Calculated properties

Q: What does PBE give for a freestanding sheet of SnO₂ (tin(IV) oxide)?
A: The ionization energy is 8.33 eV.